Calculated properties

ZrNb2Fe5 (P63mc, #186); r2SCAN; net spin moment 1.3 μB/atom
RhBi4 (Ia-3d); r2SCAN+rVV10; atomic volume 28 Å³/atom